| compound | case | functional | remark | shortest Cl(adsorbate)-La(surface) bond length [angstrom] | shortest Cl(adsorbate)-O(surface) bond length [angstrom] | maximum change in Cl–Cl bond length upon adsorption [angstrom] |
|---|---|---|---|---|---|---|
| Cl2 adsorbed on bare hexagonal La2O3(0001) | coverage 0.83 per nm², intact | r2SCAN+rVV10 | partly dissociated, with a bond stretched by over 18% | 2.91 | 1.83 | 0.523 |